DFT results

r2SCAN+SOC run on Ga2AlAsTe3 (space group Cm), free carriers (electrons) (remark: The undoped crystal's own electrons and holes change the coefficient by 10 μV/K or more up to 10¹⁸ per cm³ at 600 K and up to 10¹⁹ at 900 K, and the second set's often at heavier doping and lower temperature too. Those values hang on the gap, and on giving electrons and holes the same relaxation time. r2SCAN usually makes a gap too narrow. HSE06 gives these bands a gap of 0.75 eV) finished: (S²σ/τ)_max at T = 300 K = 9.9 ×10¹⁰ W/(m K² s), (S²σ/τ)_max at T = 600 K = 30 ×10¹⁰ W/(m K² s), (S²σ/τ)_max at T = 900 K = 54 ×10¹⁰ W/(m K² s)